Simulation summary

Calculations on Fe adatom on a free-standing 1T-PtS$_2$ monolayer with a nearest-neighbour S divacancy across the layer, one vacancy in the top and one in the bottom face with rev-vdW-DF2 on r2SCAN+rVV10 geometries (remark: the same calculation in r2SCAN+rVV10 missed its lab check; the empty opening is metastable; a lower state that displaces an atom of the sheet isn't counted) yield a −ΔE$_{ads}$ at the most stable site, relative to the free atom of 4.20 eV and a most favorable site energy, adatom on the perfect sheet as reference of -1.90 eV.
With HSE06//r2SCAN+rVV10, we obtain for the reaction HCl(g) → Cl(surface) + 1/2 H2(g) on Cl/InP(110) with 8.2 Cl atoms nm⁻² adsorbed on the originally clean surface (1.47 nm² surface cell) (remark: r2SCAN+rVV10 missed its lab check on metals; a rebuilt layer, which a real surface needn't reach) a coverage-averaged reaction energy, 0 → this coverage of -0.58 eV.
With r2SCAN+rVV10, we obtain for HfCp(NMe2)3 adsorbed on bare NiAl(110) (adsorbed as the whole molecule, 1.08 per square nanometre) a surface distortion energy of 0.45 eV, an adsorbate distortion energy of 0.89 eV, an interaction term of the adsorption energy, with adsorbate and surface in their deformed geometries of -2.50 eV and a non-local dispersion part of the adsorption energy of -0.85 eV.
Calculations on the reaction SiH3(NiPr2) → SiH2(NiPr2)* + H* (SiH3(NiPr2) = (diisopropylamino)silane) at a full inhibitor layer of butanethiol (bound by BuSH → C4H9S* + ½ H2; 6.1 per nm²) on clean (111) facet of Cu (surface cell area 1.48 nm², p = 10 Pa) with transition-state theory on optB88-vdW//r2SCAN+rVV10 (remark: not checked against measurements; a surface atom is drawn up, over an unknown barrier; from a constrained structure, not a true saddle; with estimated vibrations) yield an Arrhenius activation energy referenced to the adsorbed state at 250 °C of 3.17 eV, a log10 of the rate constant from the adsorbed state in s⁻¹ at 250 °C of -18.1 and a log10 of the reactive uptake coefficient at 250 °C of -31.6.